Computed values

At the r²SCAN level, a tetragonal CaCu2Sn2(201) slab (P4/nmm) shows an electron work function of 3.89 eV.
According to r²SCAN, an orthorhombic HfMoTc(301) slab (Imma) has an electron work function of 3.90 eV.
According to GGA-PBEsol, the (0001) surface of ScVB4 (P6/mmm) has an electron work function of 3.29 eV.
According to r²SCAN, a tetragonal Zr2Al(332) slab (I4/mcm) has an electron work function of 3.97 eV.
At the r²SCAN level, the (10-10) surface of Mg2Al7 (P-31m) shows an electron work function of 3.80 eV.
According to r²SCAN, the (111) surface of In (Fm-3m) has an electron work function of 3.90 eV. Experimentally, In (I4/mmm) has a work function of 4.09 eV (polycrystal, photoelectric effect).
According to r²SCAN, a monoclinic Mo2Be3B2(11-2) slab (C2/m) has an electron work function of 4.83 eV.
According to r²SCAN+rVV10, a rhombohedral La2NBr2(0001) slab (R-3m) has an electron work function of 4.75 eV.
At the r²SCAN level, a rhombohedral Hf7N(21-31) slab (R-3) shows an electron work function of 4.42 eV.
At the r²SCAN level, a cubic SrMgCu4(110) slab (F-43m) shows an electron work function of 3.25 eV.
According to r²SCAN, the (010) surface of TiTaMo (C2/m) has an electron work function of 4.62 eV.
At the r²SCAN level, a tetragonal Sc2CoIr5B2(110) slab (P4/mbm) (spin-unpolarized) shows an electron work function of 4.50 eV.
According to r²SCAN, an orthorhombic Ir4ZnB3(001) slab (Pmmm) has an electron work function of 3.86 eV.
According to r²SCAN, a trigonal Cu2Al3(01-11) slab (P-3m1) has an electron work function of 4.23 eV.
According to r²SCAN, a tetragonal CoPt4(103) slab (I4/mmm) has an electron work function of 5.23 eV.
According to r²SCAN, a tetragonal Ni6GeSi(113) slab (P4/mmm) (spin-unpolarized) has an electron work function of 4.82 eV.
According to r²SCAN, an orthorhombic Nb5Ga13(151) slab (Cmmm) has an electron work function of 4.28 eV.
At the r²SCAN+rVV10 level, the (0001) surface of La6SbBr8 (R-3) shows an electron work function of 3.82 eV.
At the r²SCAN+rVV10 level, a hexagonal BaAg3Zn2(11-21) slab (P6/mmm) shows an electron work function of 3.27 eV.
According to GGA-PBEsol, an orthorhombic Sc4TeS2(131) slab (Cmcm) has an electron work function of 3.30 eV.
According to r²SCAN, a cubic Co2NbGa(211) slab (Fm-3m) has an electron work function of 3.95 eV.
According to r²SCAN+rVV10, a hexagonal Zr5CuSb3(21-30) slab (P63/mcm) has an electron work function of 4.06 eV.
At the r²SCAN level, a trigonal Cr5Si(01-12) slab (P-3m1) shows an electron work function of 4.79 eV.
According to r²SCAN, a cubic Ba3Bi4O12(211) slab (Im-3m) has an electron work function of 4.66 eV.